Calculated properties

When orthorhombic Ta2Nb4AuBi (space group Cmcm, #63) is calculated with DFT-r2SCAN, the crystal density is 11.76 g cm⁻³, the energy relative to competing phases is 75 meV per atom, the cohesive energy of the solid is 5.94 eV per atom and the density of states at the Fermi level is 0.75 per eV per atom.

When orthorhombic Nb2NiSeS4 (space group Cmcm, #63) is calculated with r2SCAN+rVV10, the crystal density is 4.67 g cm⁻³, the energy relative to competing phases is 65 meV per atom, the cohesive energy of the solid is 5.18 eV per atom and the density of states at the Fermi level is 0.21 per eV per atom.

When triclinic AgIn3TeSe4 (space group P1, #1) is calculated with r2SCAN+rVV10, the crystal density is 5.66 g cm⁻³, the energy relative to competing phases is 11 meV per atom and the cohesive energy of the solid is 3.26 eV per atom.

When triclinic Zr2VW2ReO16 (space group P-1, #2) is calculated with r2SCAN+rVV10, the crystal density is 6.22 g cm⁻³, the energy relative to competing phases is 19 meV per atom and the cohesive energy of the solid is 6.57 eV per atom.

We ran DFT-r2SCAN on trigonal Li24BeZn7P4 (space group P3m1, #156) and found that its crystal density is 2.55 g cm⁻³, its energy relative to competing phases is 35 meV per atom, its cohesive energy of the solid is 2.22 eV per atom and its density of states at the Fermi level is 0.14 per eV per atom.

We ran DFT-r2SCAN on rhombohedral MgHf(BO3)2 (space group R-3, #148) and found that its crystal density is 5.46 g cm⁻³, its energy relative to competing phases is 5 meV per atom and its cohesive energy of the solid is 6.81 eV per atom.

We ran DFT-r2SCAN on CsIr2Ge2 (space group I4/mmm) and found that its crystal density is 8.79 g cm⁻³, its energy relative to competing phases is 22 meV per atom, its cohesive energy of the solid is 4.85 eV per atom and its density of states at the Fermi level is 0.54 per eV per atom.

When rhombohedral Lu3MgCo7Ga (space group R3m, #160) is calculated with DFT-r2SCAN, the crystal density is 9.67 g cm⁻³, the cohesive energy of the solid is 4.45 eV per atom and the density of states at the Fermi level is 0.519 per eV per atom.

We ran DFT-r2SCAN on triclinic RbTl3Ca8CoTa9NbSbO39 (space group P1, #1) and found that its crystal density is 6.58 g cm⁻³, its energy relative to competing phases is 46 meV per atom and its cohesive energy of the solid is 6.36 eV per atom.

We ran DFT-r2SCAN on triclinic LiZn7Ti8N16 (space group P1, #1) and found that its crystal density is 4.65 g cm⁻³, its energy relative to competing phases is 67 meV per atom, its cohesive energy of the solid is 4.96 eV per atom and its density of states at the Fermi level is 0.31 per eV per atom.

When triclinic GdHf3Ti8O23Cl (space group P1, #1) is calculated with DFT-r2SCAN, the crystal density is 5.62 g cm⁻³, the energy relative to competing phases is 71 meV per atom and the cohesive energy of the solid is 6.91 eV per atom.

We ran r2SCAN+rVV10 on GeSi19C20 (space group P3m1) and found that its crystal density is 3.39 g cm⁻³, its energy relative to competing phases is 22 meV per atom and its cohesive energy of the solid is 6.53 eV per atom.

When h-BN (space group P63/mmc) is calculated with r2SCAN+rVV10, the crystal density is 2.33 g cm⁻³, the energy relative to competing phases is -1229 meV per atom and the cohesive energy of the solid is 6.96 eV per atom. In experiments on BN (P63/mmc), the density is 2.29 g/cm³ (hexagonal, specific gravity, displacement) and the cohesive energy is 6.6 eV per atom (hexagonal).

We ran DFT-r2SCAN on orthorhombic BaCaCo2Si2 (space group Pmma, #51) and found that its crystal density is 4.25 g cm⁻³, its energy relative to competing phases is 37 meV per atom, its cohesive energy of the solid is 4.25 eV per atom and its density of states at the Fermi level is 0.57 per eV per atom.

When alpha-SeO2 is calculated with r2SCAN+rVV10, the crystal density is 4.24 g cm⁻³, the energy relative to competing phases is -198 meV per atom and the cohesive energy of the solid is 3.55 eV per atom. Measurements on it find a density of 4.161 g/cm³ (downeyite, X-ray).

We ran r2SCAN+rVV10 on tetragonal W3Si4As2 (space group I4/mmm, #139) and found that its crystal density is 9.83 g cm⁻³, its energy relative to competing phases is 138 meV per atom, its cohesive energy of the solid is 5.74 eV per atom and its density of states at the Fermi level is 0.78 per eV per atom.